Simulation summary

antiperovskite Gd₃AlC, -3.6% (001) biaxial strain
functional: DFT-LDA
electronic DOS in a window of about ±0.2 eV centered on the Fermi energy: 0.526 states/eV per atom
degree of spin polarisation around EF: -24.16 %
largest single-site spin moment (m_max): 6.941 μB

tetragonal Ba₂TaSnO₆ (space group P4/mmm)
functional: HSE
electronic DOS in a window of about ±0.2 eV centered on the Fermi energy: 0.077 states/eV per atom